First-principles data

1. Ag4Fe2GaSi (space group R-3m): SevenNet-l3i5 (machine-learned potential) elastic stiffness c11 143.1 GPa, elastic stiffness c12 105.2 GPa, elastic stiffness c13 88.67 GPa, elastic stiffness c33 151.7 GPa, elastic stiffness c44 6.27 GPa
2. GeHgSc (space group F-43m): DFT (PBE) (remark: doubtful: the cell is unstable against strain in DFT) elastic stiffness c11 44.88 GPa, elastic stiffness c12 71.42 GPa, elastic stiffness c44 -2.69 GPa
3. Cu2Se (space group Pn-3m): PET-OMAD-S (machine-learned potential) elastic stiffness c11 53.06 GPa, elastic stiffness c12 66.75 GPa, elastic stiffness c44 -11.04 GPa
4. Ag2S (space group Pn-3m): CHGNet 0.3.0 (machine-learned potential) elastic stiffness c11 37.41 GPa, elastic stiffness c12 43.14 GPa, elastic stiffness c44 -2.64 GPa
5. O4ScTa (space group I4_1/a): MACE-MPA-0 (machine-learned potential) (remark: doubtful: the cell is unstable against strain in DFT) elastic stiffness c11 -394.2 GPa, elastic stiffness c12 853.4 GPa, elastic stiffness c13 52.98 GPa, elastic stiffness c33 194.5 GPa, elastic stiffness c44 -49.16 GPa
6. Cu3Au-type Nb3Si: r2SCAN meta-GGA (remark: doubtful: the cell is unstable against strain in DFT) elastic stiffness c11 106.9 GPa, elastic stiffness c12 223.9 GPa, elastic stiffness c44 76.95 GPa
7. N8Sn3Zr3 (space group P-6): PET-OMAD-S (machine-learned potential) elastic stiffness c11 91.07 GPa, elastic stiffness c12 111.3 GPa, elastic stiffness c13 72.35 GPa, elastic stiffness c33 215.5 GPa, elastic stiffness c44 6.74 GPa
8. PdAuAgIn (space group R-3m): MACE-MPA-0 (machine-learned potential) elastic stiffness c11 152.4 GPa, elastic stiffness c12 92.72 GPa, elastic stiffness c13 70.84 GPa, elastic stiffness c33 177.7 GPa, elastic stiffness c44 12.26 GPa
9. AlHfZr2 (space group Fm-3m): PET-OMat-S (machine-learned potential) elastic stiffness c11 81.58 GPa, elastic stiffness c12 97.73 GPa, elastic stiffness c44 51.96 GPa
10. Pt6FeNi7 (space group P4/mmm): PET-OMat-S (machine-learned potential) elastic stiffness c11 164.9 GPa, elastic stiffness c12 241.4 GPa, elastic stiffness c13 184.8 GPa, elastic stiffness c33 296.2 GPa, elastic stiffness c44 109.5 GPa
11. CaSn2Sb2 (space group P-3m1): PET-OMAD-S (machine-learned potential) elastic stiffness c11 48.20 GPa, elastic stiffness c12 55.62 GPa, elastic stiffness c13 26.19 GPa, elastic stiffness c33 58.44 GPa, elastic stiffness c44 13.23 GPa
12. NiRu7 (space group P4/mmm): PET-OMat-S (machine-learned potential) elastic stiffness c11 447.9 GPa, elastic stiffness c12 93.64 GPa, elastic stiffness c13 227.5 GPa, elastic stiffness c33 380.2 GPa, elastic stiffness c44 134.1 GPa
13. GeNb3 (space group Pm-3m): PET-OMAD-S (machine-learned potential) (remark: doubtful: the cell is unstable against strain in DFT) elastic stiffness c11 131.7 GPa, elastic stiffness c12 174.1 GPa, elastic stiffness c44 91.86 GPa
14. tetragonal O4TaY (space group I4_1/a): DFT (PBEsol) (remark: doubtful: the cell is unstable against strain in DFT) elastic stiffness c11 248.5 GPa, elastic stiffness c12 144.9 GPa, elastic stiffness c13 62.55 GPa, elastic stiffness c33 212.2 GPa, elastic stiffness c44 26.50 GPa
15. CdCo4CuO8 (space group F-43m): CHGNet 0.3.0 (machine-learned potential) elastic stiffness c11 105.7 GPa, elastic stiffness c12 116.9 GPa, elastic stiffness c44 22.10 GPa
16. cubic O2Zr (space group Fm-3m): DFT (PBEsol) (remark: doubtful) elastic stiffness c11 548.7 GPa; vs experiment: C11 = 410 GPa (cubic, single crystal, Y2O3-stabilised, 4-20 wt% Y2O3)
17. MgNi3O4 (space group Pm-3n): rigid-ion Morse (force field) elastic stiffness c11 368.4 GPa, elastic stiffness c12 28.79 GPa, elastic stiffness c44 -30.41 GPa
18. In (space group Im-3m), relaxed from bcc: PET-MAD-S 1.6 (machine-learned potential) elastic stiffness c11 28.28 GPa, elastic stiffness c12 37.74 GPa, elastic stiffness c44 3.83 GPa
19. TiGe (space group F-43m): DFT (PBE) (remark: doubtful: the cell is unstable against strain in DFT) elastic stiffness c11 52.22 GPa, elastic stiffness c12 65.23 GPa, elastic stiffness c44 -10.82 GPa
20. Cr3SnP (space group P-421m): MACE-MPA-0 (machine-learned potential) elastic stiffness c11 101.9 GPa, elastic stiffness c12 59.51 GPa, elastic stiffness c13 52.94 GPa, elastic stiffness c33 209.4 GPa, elastic stiffness c44 -52.54 GPa
21. KAgCl2 (space group P-3m1): PET-OMat-S (machine-learned potential) elastic stiffness c11 36.74 GPa, elastic stiffness c12 21.85 GPa, elastic stiffness c13 17.96 GPa, elastic stiffness c33 48.97 GPa, elastic stiffness c44 -0.09 GPa
22. GeHfO4 (space group P-4m2): MACE-MPA-0 (machine-learned potential) (remark: doubtful: the cell is unstable against strain in DFT) elastic stiffness c11 271.6 GPa, elastic stiffness c12 268.9 GPa, elastic stiffness c13 64.06 GPa, elastic stiffness c33 162.6 GPa, elastic stiffness c44 -293.3 GPa
23. AuSbSe5Sn2 (space group P3m1): PET-OMAD-S (machine-learned potential) elastic stiffness c11 54.68 GPa, elastic stiffness c12 69.22 GPa, elastic stiffness c13 48.64 GPa, elastic stiffness c33 73.03 GPa, elastic stiffness c44 0.95 GPa
24. Pb (space group Im-3m): DFT (PBEsol) (remark: doubtful: the cell is unstable against strain in DFT) elastic stiffness c11 32.58 GPa, elastic stiffness c12 54.80 GPa, elastic stiffness c44 21.21 GPa
25. AgK5Te3 (space group P-62m): DFT-LDA elastic stiffness c11 25.51 GPa, elastic stiffness c12 23.01 GPa, elastic stiffness c13 -0.24 GPa, elastic stiffness c33 21.31 GPa, elastic stiffness c44 -5.40 GPa
26. CN8Si5 (space group R-3m): GFN1-xTB (tight binding) elastic stiffness c11 416.6 GPa, elastic stiffness c12 249.0 GPa, elastic stiffness c13 123.0 GPa, elastic stiffness c33 566.7 GPa, elastic stiffness c44 -404.6 GPa
27. PdPtSi (space group P6_3/mmc): SevenNet-l3i5 (machine-learned potential) elastic stiffness c11 176.3 GPa, elastic stiffness c12 299.4 GPa, elastic stiffness c13 151.8 GPa, elastic stiffness c33 180.7 GPa, elastic stiffness c44 17.91 GPa
28. CoCuFePb (space group F-43m): MACE-MPA-0 (machine-learned potential) elastic stiffness c11 106.8 GPa, elastic stiffness c12 128.3 GPa, elastic stiffness c44 19.72 GPa
29. LaO3Sc (space group P3m1): MACE-MPA-0 (machine-learned potential) (remark: doubtful: the cell is unstable against strain in DFT) elastic stiffness c11 152.2 GPa, elastic stiffness c12 132.9 GPa, elastic stiffness c13 62.32 GPa, elastic stiffness c33 118.0 GPa, elastic stiffness c44 45.17 GPa
30. Co5NiTa2Ti2 (space group P4/mmm): SevenNet-0 (machine-learned potential) elastic stiffness c11 186.9 GPa, elastic stiffness c12 187.7 GPa, elastic stiffness c13 174.4 GPa, elastic stiffness c33 214.4 GPa, elastic stiffness c44 50.67 GPa
31. CCuGa (space group F-43m): PET-OMAD-S (machine-learned potential) (remark: doubtful: the cell is unstable against strain in DFT) elastic stiffness c11 266.2 GPa, elastic stiffness c12 147.3 GPa, elastic stiffness c44 -216.4 GPa
32. CeO3Sr (space group P3m1): SevenNet-0 (machine-learned potential) elastic stiffness c11 128.8 GPa, elastic stiffness c12 148.1 GPa, elastic stiffness c13 56.78 GPa, elastic stiffness c33 103.2 GPa, elastic stiffness c44 41.55 GPa